SOGGA run on ordered GeS₀.₂Se₀.₆Te₀.₂ in No. 107 finished: formation energy from the elements = -0.20 eV atom⁻¹
r2SCAN+D3(BJ) run on Ta₂Al in No. 63 finished: formation energy from the elements = -0.17 eV atom⁻¹; vs measured: Ta2Al (P42/mnm): formation enthalpy = -34.2 kJ/mol (298 K, Knudsen effusion mass spectrometry)
vdW-DF-C09 run on Ca₂Pt₃Au in No. 166 finished: formation energy from the elements = -0.87 eV atom⁻¹
HSE06 run on Cs₂SnCl₄Br₂ in No. 139 finished: formation energy from the elements = -1.57 eV atom⁻¹
PBEsol run on PdNiGeSi in No. 31 finished: formation energy from the elements = -0.48 eV atom⁻¹
SOGGA11 run on TiNbCo₁₀ in No. 12 (remark: doubtful: it includes the strain energy of another functional's geometry) finished: formation energy from the elements = -0.10 eV atom⁻¹
r2SCAN+rVV10 run on Sc4PdHg in P4/mmm finished: formation energy from the elements = -0.45 eV atom⁻¹
LDA run on InWO4 in Cmmm (remark: doubtful: it includes the strain energy of another functional's geometry) finished: formation energy from the elements = -2.17 eV atom⁻¹
WC run on ordered Ti₂CSi₀.₅Sn₀.₅ in No. 187 (remark: doubtful: it includes the strain energy of another functional's geometry) finished: formation energy from the elements = -0.83 eV atom⁻¹
r²SCAN run on Al2HfN in Immm finished: formation energy from the elements = -0.60 eV atom⁻¹
PET-OMAD-S (machine-learned potential) run on HfV₂Al₄ in No. 139 finished: formation energy from the elements = -0.32 eV atom⁻¹
HSE06 run on Cd₄Co in No. 87 finished: formation energy from the elements = 0.28 eV atom⁻¹
PBEsol+D3 run on ordered In₀.₂₅Ga₀.₂₅Al₀.₅Sb in No. 115 finished: formation energy from the elements = -0.10 eV atom⁻¹
PBEsol run on Ga3Al3P2Sb4 in P3m1 finished: formation energy from the elements = -0.17 eV atom⁻¹
PBEsol run on Ca₃Cu₂O₅ in No. 71 finished: formation energy from the elements = -2.09 eV atom⁻¹
r²SCAN run on InGa₆P₇ in No. 44 finished: formation energy from the elements = -0.49 eV atom⁻¹
HSE06 run on LaCo2PtAl2 in Cccm finished: formation energy from the elements = -0.49 eV atom⁻¹
HSE06 run on Ni₂As in No. 71 (remark: doubtful: it includes the strain energy of another functional's geometry) finished: formation energy from the elements = -0.23 eV atom⁻¹
PBEsol run on ordered Sc₂P₀.₅As₀.₅Bi in No. 10 finished: formation energy from the elements = -1.09 eV atom⁻¹
MACE-MPA-0 (machine-learned potential) run on ordered PbSnSe₁.₅Te₀.₅ in No. 8 finished: formation energy from the elements = -0.46 eV atom⁻¹
r2SCAN+D4 run on CuTlSSe in No. 24 finished: formation energy from the elements = -0.33 eV atom⁻¹
SevenNet-l3i5 (machine-learned potential) run on Cu₂PS₄ in No. 121 finished: formation energy from the elements = -0.26 eV atom⁻¹
PET-MAD-S 1.6 (machine-learned potential) run on CaAgCuSi2 in I-4m2 finished: formation energy from the elements = -0.32 eV atom⁻¹
PBEsol run on CdSc₃O in No. 221 finished: formation energy from the elements = -1.50 eV atom⁻¹
RPA@r2SCAN run on Ti₂InC in No. 160 finished: formation energy from the elements = -0.70 eV atom⁻¹
HSE06 run on Rb2KZrOF5 in I4mm finished: formation energy from the elements = -3.24 eV atom⁻¹
HSE06+D3(BJ) run on WTiS2Se2 in P-6m2 finished: formation energy from the elements = -1.02 eV atom⁻¹
PET-MAD-S 1.6 (machine-learned potential) run on MoW3Te8 in P-6m2 (remark: doubtful: it includes the strain energy of another functional's geometry) finished: formation energy from the elements = -0.13 eV atom⁻¹
MS1 run on LaScAg₂F₈ in No. 139 finished: formation energy from the elements = -2.97 eV atom⁻¹
r²SCAN run on CaMgPH in P4/nmm finished: formation energy from the elements = -0.90 eV atom⁻¹
PBEsol run on Ni₂C in No. 189 finished: formation energy from the elements = 0.30 eV atom⁻¹
LDA run on In₃Ga₃S₃TeSe₂ in No. 157 finished: formation energy from the elements = -0.50 eV atom⁻¹